Na₃TmBi₂Se₆ [C2/m] by r²SCAN+rVV10 -> effective mass of electrons along the crystallographic b axis 0.31 m₀, a-axis electron effective mass 0.32 m₀, conduction-band effective mass normal to the (001) plane 11 m₀
KNi(SeO₄)₂ [P1̄] by r²SCAN+U -> electron effective mass at 7° from the normal to the bc plane 14 m₀, effective mass of electrons at an angle of 8° to the crystallographic b axis 35 m₀
MgIr2 [P63/mmc] by DFT (r2SCAN) -> wavelength of the dip in R(λ) 630 nm, reflectance at the dip 60 %
AgSnAsSe₃ [P2₁/m] by r²SCAN+rVV10 -> elastic stiffness constant C46 -6.6 GPa
NaInAs [C2/m] by r²SCAN+rVV10 -> energy above hull (E_hull) 0.0 meV per atom, cohesion energy 2.75 eV/atom, ρ 4.45 g cm⁻³
YInTe₂ [R3m] by r²SCAN+rVV10 -> mean net atomic charge of Y from Bader analysis 1.84 e, mean net atomic charge of In from Bader analysis 0.56 e, mean net atomic charge of Te from Bader analysis -1.20 e
CoZn [P4/mmm] by DFT (r2SCAN) -> net spin moment 0.00 Bohr magnetons per atom
Ba₆Pd₂Cu [C2/m] by r²SCAN+rVV10 -> resistivity–mean free path product along the worst axis 34.0 ×10⁻¹⁶ Ω m², transport spin polarisation 29 %
Sr₂Pt₆GeSi [C2/m] by DFT (r2SCAN) -> ε2^inter(0.5 eV) 44, ε2^inter(0.75 eV) 42, ε2^inter(1 eV) 31, ε2^inter(1.25 eV) 22, ε2^inter(1.5 eV) 20, ε2^inter(2 eV) 20
Li4MnPu3Se8 [R-3m] by DFT (r2SCAN) -> electronic density of states N(EF) with SO coupling 0.31 per eV per atom
uranium dibismuthide [P4/nmm] by r²SCAN+rVV10 -> formation energy from the elements -0.27 eV/atom [measured: formation enthalpy = -102 kJ/mol (298 K)]
Mg₂Al₅ [C2/c] by DFT (r2SCAN) -> calculated energy band gap 0.00 eV